{"formula": "HfVO4", "sg": "P-4m2", "case": "fixed HfSnO4 cell", "xc": "PBE", "magnetization M [μB/atom]": 0.17}